Calculated properties

Calculations on Mg2AgBi2 (C2/m, monoclinic) with r2SCAN+rVV10 yield a net spin moment of 0.00 μB/atom.

With r2SCAN+U, we obtain for TiV2O7 (Cmmm, orthorhombic) a net spin moment of 0.00 μB/atom.

With r²SCAN, we obtain for Be2SnSiP4 (I-4) a net spin moment of 0.00 μB/atom.

Calculations on TiV7 (Im-3m, cubic) with r²SCAN yield a net spin moment of 0.00 μB/atom.